First-principles data

Q: What does rev-vdW-DF2 give for substitutional Ta on the Hf site (Ta_Hf) in HfPd4Al3 (R-3m, No. 166) (1 in 4)?
A: The mean density of states in a window of roughly ±0.4 eV centred on EF is 0.464 states/eV per atom.